Calculated properties

crystal	space group	system	functional	remark	result
rocksalt MgO with 2 Mg replaced by Be in a supercell of 16 formula units	-	lowest arrangement found, stress-free, space group Cc, pseudocubic axes a ≤ b ≤ c	r2SCAN+rVV10	this method missed its lab check	soft-mode frequency along a 410 cm-1; soft-mode frequency along b 364 cm-1; soft-mode frequency along c 368 cm-1; soft-mode share of the ionic permittivity along a 0.32; soft-mode share of the ionic permittivity along b 0.13; soft-mode share of the ionic permittivity along c 0.14
β-Si₃N₄	-	Hf atom occupying a Si lattice site (HfSi), charge -1, spin 1/2, about Cs symmetry, nucleus: Si with 4 N at 1.65 to 1.75 Å, 3.06 Å from the atom with the most spin, mean of 2 alike	DD-PBE0 on HSE06 geometries	-	net spin on the atom (in its Voronoi cell) 0.015 electrons
amorphous HfO2 with 6.7 OH per nm²	-	reaction [C5H7O2]* + HfCp2Me2 → Me* + [C5H7O2]Hf(C5H5)2Me* (HfCp2Me2 = bis(cyclopentadienyl)dimethylhafnium) at a full inhibitor layer of acetylacetone (enol) (bound by Hacac + OH* → C5H7O2* + H2O; 3.3 per nm²), less one molecule per cell,, 1.19 nm² cell, gas at 10 Pa	transition-state theory on r2SCAN+rVV10	not checked against measurements; a product has no bond to the surface, and might desorb; an unconfirmed saddle; one patch of a glass that a learned potential made; the product can fall back, so it assumes a further step that takes 1 s; with estimated vibrations	log10 of the net rate per site in s⁻¹, ignoring competing reactions (150 °C) -17.0; log10 of the net rate per site in s⁻¹, ignoring competing reactions (250 °C) -16.8; log10 of the net rate per site in s⁻¹, ignoring competing reactions (350 °C) -16.6
wurtzite Al₀.₆₇Sc₀.₃₃N(0001) capacitor with short-circuited Al(111) electrodes	-	8 cation planes thick, ordered alloy with zigzag chains of the rarer cation, fcc Al strained to fit the film, abrupt single-domain model, with 1 N added for each outermost cation at its top interface, polarized toward the top interface, planes counted from the interface that the polarization points away from	r2SCAN+rVV10	not checked against measurements; an electrode reconstructed	mean cation Bader charge in cation plane 7 2.23 e; mean cation Bader charge in cation plane 8 2.22 e
*MoO₂Cl₂ → *MoOCl₂ + *O on Mo(110) predosed with oxygen to 10.7 atoms nm⁻²	-	1.12 nm² cell	RPBE//rev-vdW-DF2	the layer has a lower arrangement that the search missed; the barrier may be far too high, as the path may not begin at the reactant's lowest pose; the layer rearranges into a higher form than its reference, and a lower one may exist	energy of the transition state relative to the gas-phase reactant -0.02 eV; energy of the transition state less that on the clean surface, both relative to the gas 2.79 eV
otherwise uncovered silicon (001) surface with 2×1 periodicity	-	reaction SiH2* → SiH* + H* (decomposition of an adsorbed fragment; the group's H moves to a surface Si atom that is bonded to its site) bridging neighbouring atoms of two dimers in one row (Si and Ge), 2.36 nm² cell	transition-state theory on rev-vdW-DF2//r2SCAN+rVV10	r2SCAN+rVV10 missed its lab check on barriers; a state with two lone dangling bonds may have a lower, spin-polarized form	log10 of the rate constant of crossing the barrier in s⁻¹ (400 °C) 8.4; log10 of the rate constant of crossing the barrier in s⁻¹ (600 °C) 9.5; log10 of the rate constant of crossing the barrier in s⁻¹ (800 °C) 10.2; log10 of the rate constant of crossing the barrier in s⁻¹ (1000 °C) 10.7
amorphous indium zinc oxide with an atomic In:Zn ratio of 5:1	-	In atom (bonded to 5 O; 2.72 Å from the defect) at interstitial H (charge -1; as H on metal; nearest metals In at 1.9 Å, In at 2.0 Å, In at 2.7 Å, In at 2.9 Å and In at 3.4 Å)	LAK on r2SCAN geometries	such values missed their lab check, which had only other elements; a learned potential made the glass; usually not the lowest form at this charge; includes a lasting rearrangement of the glass	quadrupole coupling C_Q of ¹¹⁵In -239 MHz
cubic GaP	-	P vacancy (VP), in its lowest form at each charge	DD-r2SCAN	not checked against measurements	transition level above valence band (+3/+1) 0.15 eV; pressure coefficient of the transition level's height above the valence band (+3/+1) -85 meV/GPa; pressure coefficient of the transition level's depth below the conduction band (+3/+1) 67 meV/GPa
Si-O bond breaking by HF (aqueous, SiO_xN_y cluster model SiF₃-OSi(NH₂)₃)	-	3 further explicit waters, etchant at 1 mol/L, associative path	r2SCAN-D4/SMD//B3LYP-D4	this method missed its lab check	Gibbs energy of the fourth transition state relative to the separated reactants (H transfer, 25 °C) -22.9 kJ/mol; Gibbs energy of the fourth intermediate relative to the separated reactants (adduct, 25 °C) -24.6 kJ/mol; Gibbs energy of the fifth transition state relative to the separated reactants (Si-O breaks, 25 °C) -21.5 kJ/mol; Gibbs energy of the product complex relative to the separated reactants (25 °C) -42.5 kJ/mol
α-quartz SiO₂	No. 154	B atom occupying a Si lattice site (BSi), charge +1, spin 1, about C2 symmetry, nucleus: O with 1 B at 1.41 Å and 1 Si at 1.66 Å, 2.2 Å from the atom with the most spin, mean of 2 alike	HSE	a lower, rearranged state exists; HSE06, which gave the structure, may spread the hole too far	principal ¹⁷O hyperfine value (smallest in size) -1.75 MHz; principal ¹⁷O hyperfine value (middle in size) 2.33 MHz; principal ¹⁷O hyperfine value (largest in size) -79.9 MHz; core-polarization part of the isotropic ¹⁷O hyperfine coupling 23.9 MHz
amorphous indium gallium oxide with an atomic In:Ga ratio of 2:1	-	Ga atom (bonded to 5 O at 1.87 to 1.96 Å), defect-free, quenched sample 1	r²SCAN	such values missed their lab check; a learned potential made the glass	quadrupole coupling C_Q of ⁷¹Ga 12.2 MHz; field-gradient asymmetry η 0.38
clean Al(111) surface	-	F atom (in F5Mo; bonded to Mo, and to Al of the surface; one of 4 alike) of the adsorbed product of the step MoF6 → MoF5* + F*, coverage 0.91 per nm²	r2SCAN ΔSCF on r2SCAN+rVV10 geometries	its lab check passed, but had no case like this; the product may have lower forms	core-level F 1s binding energy (from the Fermi level, calibrated to one measured line) 685.38 eV